Calculated properties

## B1 PbS, (110)-oriented surface, 18.8 Å thick film
MACE-MPA-0 (machine-learned potential) results
surface energy: 0.30 J/m²

## HfZrSe3S3 in Pm, monoclinic, P_S defect (site 3 of 3), site fraction 1/12
PBE+D3(BJ) results
remark: doubtful
substitution energy: 2.44 eV

## SnSiGe2 in P3m1, trigonal, (11-20)-oriented surface, slab thickness 6.2 Å, H-passivated
PBEsol results
ionization potential: 5.00 eV

## CoAgCu in P3m1, trigonal
r²SCAN results
remark: not the ground state
density of states within about 0.2 eV of the Fermi level: 0.590 states/eV per atom
mean Fermi velocity: 4.943 10⁵ m/s
spin polarisation near the Fermi level: -55.14 %
largest spin moment on one atom: 2.001 μB

## ZnCo2S4 in I41/amd, Al substituting for Zn, 1 in 4
PBEsol results
remark: doubtful
net spin moment of the cell: 0.212 μB
largest spin moment on one atom: 0.026 μB

## In3P2As in P-3m1, trigonal
LDA results
remark: doubtful
density of states within about 0.4 eV of the Fermi level: 0.449 states/eV per atom

## CuSnF6 in P-1, triclinic, Pb_Sn defect, site fraction 1/4
HSE06 results
remark: doubtful
theoretical widest gap near the Fermi level: 3.023 eV

## PdNiGaAs in Pmn21, orthorhombic, (100)-oriented surface, 5.2 Å thick film
r²SCAN results
theoretical band gap: 0.00 eV

## Al8C4S3O in R3m
MACE-MPA-0 (machine-learned potential) results
elastic Debye temperature: 585.8 K

## Si3GeO8 in C2, monoclinic, Ge_Si^0 defect (site 2 of 2), 24-atom simulation cell, with respect to the elemental phases
optB86b-vdW results
remark: doubtful: it includes the strain energy of another functional's geometry
defect formation energy: 3.67 eV

## alpha-Ti
TPSS results
density of states within about 0.4 eV of the Fermi level: 1.234 states/eV per atom

## ScGaN2 in P3m1
MACE-MPA-0 (machine-learned potential) results
bulk modulus: 105 GPa